Computed values

Compound	Symmetry	Case	Theory	Remark	Result
Sn6SSe5	Amm2	-3% (001) biaxial strain, out-of-plane dimension fixed	rev-vdW-DF2	-	energy relative to the unstrained cell 19.51 meV/atom; mean in-plane stress, positive in tension -4.202 GPa
TiNbO4	Pca2_1	ε_biax = -3.6% in the (100) plane	MACE-MPA-0 (machine-learned potential)	-	energy relative to the unstrained cell 20.14 meV/atom; mean in-plane stress, positive in tension -7.662 GPa
high tridymite (silicon(IV) oxide)	-	ε_biax = -3% in the (11-20) plane	PET-OMAD-S (machine-learned potential)	-	energy relative to the unstrained cell 20.75 meV/atom; mean in-plane stress, positive in tension -6.339 GPa
SnGe5	C2/m	ε_biax = -1% in the (001) plane	GFN1-xTB (tight binding)	-	energy relative to the unstrained cell 1.777 meV/atom; mean in-plane stress, positive in tension -1.124 GPa
HgZnSe2	P3m1	ε_biax = -1.6% in the (10-10) plane	r2SCAN meta-GGA	-	energy relative to the unstrained cell 3.767 meV/atom; mean in-plane stress, positive in tension -1.408 GPa
Al3PAs2	P3m1	+1.5% (0001) biaxial strain, out-of-plane dimension fixed	r2SCAN meta-GGA	-	energy relative to the unstrained cell 5.951 meV/atom; mean in-plane stress, positive in tension 2.837 GPa
PbGeSSe	Pmn21	+1.5% shear strain between [001] and [100]	PET-OMAD-S (machine-learned potential)	-	energy relative to the unstrained cell 0.870 meV/atom; shear stress 0.768 GPa
rutile GeO2	P42/mnm	+2.4% biaxial strain in the (001) plane, other dimensions held	rigid-ion Morse (force field)	-	energy relative to the unstrained cell 18.75 meV/atom; mean in-plane stress, positive in tension 12.27 GPa
Mg5ZnO6	C2/m	ε_biax = +1% in the (001) plane	DFT (PBE)	-	energy relative to the unstrained cell 1.690 meV/atom; mean in-plane stress, positive in tension 2.988 GPa
CSi2	C2/m	-2.4% (100) biaxial strain, out-of-plane dimension fixed	DFT (PBE)	doubtful	energy relative to the unstrained cell 15.96 meV/atom
GaI3O9	P63	+2.4% biaxial strain in the (0001) plane	DFT (PBE)	-	energy relative to the unstrained cell 2.881 meV/atom; mean in-plane stress, positive in tension 1.407 GPa
Ti3Cu2Al	Pmmn	+0.8% uniaxial strain along [010]	EAM (force field)	doubtful: it relaxed to a cell whose proportions differ from the given one's by over 8%	energy relative to the unstrained cell 0.094 meV/atom; uniaxial stress, positive in tension 0.230 GPa
Al4P2AsSb	Cm	[010] axis strained uniaxially by +1.5%	GFN1-xTB (tight binding)	-	energy relative to the unstrained cell 1.276 meV/atom; uniaxial stress, positive in tension 1.179 GPa
ReRh	P4/mmm	[110] axis strained uniaxially by +1%	PET-OMAD-S (machine-learned potential)	-	energy relative to the unstrained cell 1.491 meV/atom; uniaxial stress, positive in tension 3.456 GPa
K4NaAgCl6	Cmmm	+2.25% shear deformation between [010] and [001]	MACE-MPA-0+D3(BJ) (machine-learned potential)	-	energy relative to the unstrained cell 0.276 meV/atom; shear stress 0.143 GPa
CrTiCN	Pmmm	-1.2% biaxial strain in the (001) plane	PET-OMat-S (machine-learned potential)	-	energy relative to the unstrained cell 4.282 meV/atom; mean in-plane stress, positive in tension -6.218 GPa
HfNbTi2O8	Cmm2	-2% uniaxial strain along [100]	MACE-MPA-0 (machine-learned potential)	-	energy relative to the unstrained cell 4.415 meV/atom; uniaxial stress, positive in tension -6.049 GPa
CaPbHfTiO6	I-4	ε_biax = +2% in the (110) plane	DFT (PBE)	-	energy relative to the unstrained cell 8.082 meV/atom; mean in-plane stress, positive in tension 4.644 GPa
WPN3	Amm2	+1% biaxial strain in the (010) plane	DFT (PBEsol)	-	energy relative to the unstrained cell 3.550 meV/atom; mean in-plane stress, positive in tension 4.406 GPa
Ga3P2As	P3m1	+4.5% shear strain between [11-20] and [0001]	GFN1-xTB (tight binding)	-	energy relative to the unstrained cell 4.558 meV/atom; shear stress 1.421 GPa
SiGe5N8	Pm	ε_biax = -2.4% in the (001) plane	CHGNet 0.3.0 (machine-learned potential)	-	energy relative to the unstrained cell 9.644 meV/atom; mean in-plane stress, positive in tension -5.254 GPa
B2 LuIr	Pm-3m	ε_biax = +1% in the (001) plane	MS2	-	energy relative to the unstrained cell 2.626 meV/atom; mean in-plane stress, positive in tension 2.471 GPa
ZrTiO4 (zirconium titanate)	I-4m2	[001] axis strained uniaxially by -3%	CHGNet 0.3.0 (machine-learned potential)	-	energy relative to the unstrained cell 3.784 meV/atom; uniaxial stress, positive in tension -2.854 GPa
Zn5SSe3Te	Imm2	+3% (001) biaxial strain, out-of-plane dimension fixed	PET-OMAD-S (machine-learned potential)	-	energy relative to the unstrained cell 16.11 meV/atom; mean in-plane stress, positive in tension 3.555 GPa
B2 rubidium iodide	-	ε_biax = -2% in the (001) plane	RPBE	-	energy relative to the unstrained cell 2.986 meV/atom; mean in-plane stress, positive in tension -0.486 GPa
PtPdSi2	Pmn21	+1.6% biaxial strain in the (001) plane, other dimensions held	PET-OMat-S (machine-learned potential)	-	energy relative to the unstrained cell 8.292 meV/atom; mean in-plane stress, positive in tension 5.229 GPa
In3NP2	Pm	-1.6% biaxial strain in the (001) plane	r2SCAN meta-GGA	-	energy relative to the unstrained cell 6.120 meV/atom; mean in-plane stress, positive in tension -2.771 GPa
CdSnPAs	R3m	[0001] axis strained uniaxially by -2.4%	PET-OMat-S (machine-learned potential)	-	energy relative to the unstrained cell 3.029 meV/atom; uniaxial stress, positive in tension -1.429 GPa
ScGaAl2N4	P-42m	+1.5% shear deformation between [001] and [100]	SevenNet-l3i5+D3(BJ) (machine-learned potential)	-	energy relative to the unstrained cell 0.835 meV/atom; shear stress 1.536 GPa
MnCoPt2	Pmmm	under uniaxial strain of -3.6% in the [100] direction, other dimensions fixed	PET-OMat-S (machine-learned potential)	-	energy relative to the unstrained cell 37.43 meV/atom; uniaxial stress, positive in tension -30.02 GPa
Fe6PtPd5	P4/mmm	under uniaxial strain of -2.4% in the [100] direction, other dimensions fixed	MACE-MPA-0 (machine-learned potential)	-	energy relative to the unstrained cell 8.351 meV/atom; uniaxial stress, positive in tension -8.207 GPa
Mg3Ag13	P4mm	-2% biaxial strain in the (001) plane	PET-OMAD-S (machine-learned potential)	-	energy relative to the unstrained cell 5.203 meV/atom; mean in-plane stress, positive in tension -2.566 GPa